First-principles data

formula, space group, method, result
Sn4OF6, P212121, r2SCAN, electron Frohlich coupling 5.77; hole Frohlich coupling 7.86
Y2Ti4O11, C2/c, r2SCAN, electron Frohlich coupling 6.63
BiGa2S4, P4/nnc, r2SCAN, electron Frohlich coupling 3.64; electron polaron binding 108 meV
ZnAs2O4, P21/c, r2SCAN+rVV10 and r2SCAN, electron Frohlich coupling 2.39; electron polaron binding 138 meV; electron polaron mass 1.8 m_e
sodium scandium diphosphate, P21/c, r2SCAN, electron Frohlich coupling 13.0